Calculated properties

CuNa$_{2}$F$_{4}$(010) surface in P2$_{1}$/c, 9.2 Å film / DFT-LDA / largest on-site spin moment: 0.655 Bohr magnetons
AuFe$_{4}$Ta in F$\bar{4}$3m, neutral Vac$_\text{Ta}$, 24-atom cell / optPBE-vdW / mean density of states in a window of roughly ±0.4 eV centred on E$_{F}$: 0.892 states/eV per atom / spin polarization ratio near the Fermi energy: -24.23 % / M$_{tot}$ per cell: 31.25 Bohr magnetons / largest on-site spin moment: 2.106 Bohr magnetons
Sn$_{3}$Pd$_{2}$RhYLa$_{2}$(010) surface in Amm2, 6.5 Å film / r2SCAN meta-GGA / γ$_{surf}$: 1.15 J m-2
ZrCoGe in Pnma, (100) surface, 13.0 Å film / HSEsol / WF: 4.75 eV
In3Sn in I4/mmm, (100) surface, 4.7 Å film / MACE-MPA-0 (machine-learned potential) / γ$_{surf}$: 0.36 J m-2
Cu$_{2}$LaMg$_{6}$ in P4/mmm, neutral Vac$_\text{Mg}$ (site 3 of 3), 72-atom cell, from the pure elements / SOGGA11 (remark: doubtful: it includes the strain energy of another functional's geometry) / formation energy: 0.73 eV
Sc$_{2}$YCaSe$_{4}$ in P2/m, Pb$_\text{Ca}$, 1 in 4 / HSE06 hybrid DFT / substitution energy E$_{sub}$: 3.93 eV
HfBaAs$_{2}$ in P6$_{3}$/mmc / rMS-RPBEl / mean density of states in a window of roughly ±0.2 eV centred on E$_{F}$: 0.173 states/eV per atom